DFT results

Q: What does r2SCAN+rVV10 give for CaSc2Te4 (Cmcm, no. 63)?
A: The VB1–VB2 splitting is 0.13 eV.

Q: What does r2SCAN+U+rVV10 give for KHgMnCl5 (C2/c, no. 15)?
A: The per-atom electron population of the occupied Cl(3p) states is 5.6 and the occupied Cl 3p band center relative to the valence band maximum is -1.94 eV.

Q: What does DFT (r2SCAN) give for Ti2Co2Zn (P4/mbm, no. 127)?
A: The cell volume per atom is 13 A^3/atom.

Task: estimate the DFT (r2SCAN) result for Ti2Pd5 (C2/c, no. 15).
Answer: absorptive part ε_2 of the interband dielectric function averaged from 800 to 2500 nm 43

Q: What does DFT (r2SCAN) give for NiPt3 (C2/m)?
A: The N(E_F) including spin-orbit coupling is 0.88 per eV per atom and the E_coh with spin-orbit coupling is 5.07 eV/atom.

Task: estimate the DFT (r2SCAN) result for Rb2TlZrOF5 (I4mm, no. 107).
Answer: average volume of rubidium atoms by Bader partitioning 29.4 Å^3, average volume of thallium atoms by Bader partitioning 28.0 Å^3, average volume of zirconium atoms by Bader partitioning 10.1 Å^3, average volume of oxygen atoms by Bader partitioning 20.6 Å^3 and average volume of fluorine atoms by Bader partitioning 17.5 Å^3

Q: What does HSE06 with spin–orbit coupling give for ordered GeTe0.2Se0.8 (C2/m, no. 12)?
A: The electron effective mass along the lightest direction is 0.12 m₀, the electron effective mass along the heaviest direction is 0.26 m₀, the electron density-of-states effective mass is 0.21 m₀, the effective density of states in the conduction band at 300 K is 2.4e+18 cm^-3, the m_h* is 0.051 m₀ and the hole effective mass along the lightest direction is 0.041 m₀.

Q: What does r2SCAN+rVV10 give for MgBi3 (Imm2, no. 44)?
A: The per-atom electron population of the occupied Bi(6s) states is 1.9, the centroid of the occupied Bi 6s PDOS (E_F = 0) is -10.86 eV, the per-atom electron population of the occupied Bi(6p) states is 3.4 and the centroid of the occupied Bi 6p PDOS (E_F = 0) is -2.61 eV.

Q: What does DFT (r2SCAN) give for Zr2TiIr3 (Immm, no. 71)?
A: The enthalpy of formation is -1.0 eV/atom.

Q: What does r2SCAN+rVV10 give for AgSbTe2 (P4/mmm, no. 123)?
A: The imaginary part of the interband dielectric function at 0.5 eV is 169, the imaginary part of the interband dielectric function at 0.75 eV is 101, the imaginary part of the interband dielectric function at 1 eV is 66, the imaginary part of the interband dielectric function at 1.25 eV is 50, the imaginary part of the interband dielectric function at 1.5 eV is 25 and the imaginary part of the interband dielectric function at 2 eV is 8.7.

Q: What does hybrid DFT (HSE06) give for C10H20N2O6 (P21/c, no. 14)?
A: The theoretical band gap is 5.4 eV.

Task: estimate the DFT (r2SCAN) result for GdY2Pd3In3 (Amm2, no. 38).
Answer: resistivity × MFP, worst axis 26.4 ×10⁻¹⁶ Ω m² and charge-current spin polarization P_j 1 %

Task: estimate the DFT (r2SCAN) result for YZrNi2 (P21/m, no. 11).
Answer: C11 145 GPa, C12 96.5 GPa, C13 84.2 GPa, C22 151 GPa, C23 82.5 GPa and C33 137 GPa

Q: What does DFT (r2SCAN) give for NiPd3 (I4/mmm)?
A: The principal component of the electric field gradient at the nickel site is 1.85 ×10²¹ V/m², the quadrupole asymmetry parameter for nickel is 0.00, the size of the Ni NMR quadrupolar coupling C_Q is 7.25 MHz and the highest zero-field quadrupole resonance frequency of the Ni nuclei is 3.63 MHz.

Task: estimate the r2SCAN+U result for Nd4Ni3O8 (I4/mmm, no. 139).
Answer: enthalpy of formation -2.7 eV/atom

Task: estimate the DFT (r2SCAN) result for La2PtGe6 (C2/m, no. 12).
Answer: average volume of lanthanum atoms by Bader partitioning 21.9 Å^3, average volume of platinum atoms by Bader partitioning 23.1 Å^3 and average volume of germanium atoms by Bader partitioning 21.4 Å^3